{"formula": "Mg4MnPd5", "sg": "P4/mmm", "xc": "SevenNet-l3i5 (machine-learned potential)", "remark": "not the ground state", "average volume per atom [Å³ per atom]": 16}
{"formula": "CFN", "sg": "Imm2", "xc": "rVV10", "average volume per atom [Å³ per atom]": 16}
{"formula": "MoSi2-type Zr2Pd", "sg": "I4/mmm", "xc": "DFT-LDA", "calculated band-gap energy [eV]": 0.0}
{"formula": "KGaPbS4", "sg": "I-4", "xc": "vdW-DF-cx", "remark": "doubtful: it includes the strain energy of another functional's geometry", "formation energy from the elements [eV per atom]": -0.6}
{"formula": "NbSbO5", "sg": "P4/nmm", "xc": "GGA-PBEsol", "average volume per atom [Å³ per atom]": 14}
{"formula": "Mg2Y3", "sg": "P4/mmm", "case": "at 4.5 GPa", "xc": "optPBE-vdW", "calculated band-gap energy [eV]": 0.0}
{"formula": "MnCo3Ni12", "sg": "P4/mmm", "xc": "PET-OMat-S (machine-learned potential)", "elastic stiffness coefficient c44 [GPa]": 130.4, "VRH Poisson's ratio": 0.286, "longitudinal acoustic velocity (polycrystalline average) [km/s]": 5.899, "polycrystalline transverse sound velocity [km/s]": 3.231, "Debye temperature ΘD from the average sound velocity [K]": 483.4}
{"formula": "MgLaNi2P2", "sg": "P-3m1", "xc": "r²SCAN", "average volume per atom [Å³ per atom]": 16}
{"formula": "BaB2HfO6", "sg": "R-3", "xc": "r²SCAN", "formation energy from the elements [eV per atom]": -3.3}
{"formula": "VPt", "sg": "P4/mmm", "xc": "HSE", "calculated band-gap energy [eV]": 0.0}
{"formula": "krypton(II) fluoride", "sg": "P42/mnm", "case": "at 4 GPa", "xc": "HSE06+BSE", "binding energy Eb of the lowest-energy direct exciton [eV]": 3.639}
{"formula": "TaSn2S2Se4", "sg": "C2/m", "case": "+2.25% shear, axes [010] and [100]", "xc": "HSE06+D3(BJ)", "calculated band-gap energy [eV]": 0.0}
{"formula": "Ag3InAl2Se6", "sg": "I-4", "case": "at 6 GPa", "xc": "r²SCAN", "lattice constant a [Å]": 5.917, "lattice constant c [Å]": 32.27, "crystal density [g/cm³]": 5.680, "mean nearest-neighbour (NN) spacing [Å]": 2.415, "shortest In nearest-neighbour distance [Å]": 2.540, "first-shell In bond distance (max.) [Å]": 2.543}
{"formula": "Rb3CrO4", "sg": "I-42m", "case": "in the K3CrO4 lattice", "xc": "GGA-PBEsol", "largest atomic spin magnetic moment [μB]": 0.849}
{"formula": "Cr4Zn2CP", "sg": "P-3m1", "xc": "DFT-LDA", "remark": "doubtful", "largest atomic spin magnetic moment [μB]": 0.000}
{"formula": "OsO2F4", "sg": "P61", "xc": "r²SCAN+D3(BJ)", "lattice constant a [Å]": 4.900, "lattice constant c [Å]": 27.15, "crystal density [g/cm³]": 5.263, "mean nearest-neighbour (NN) spacing [Å]": 1.792, "shortest Os nearest-neighbour distance [Å]": 1.679, "first-shell Os bond distance (max.) [Å]": 1.911}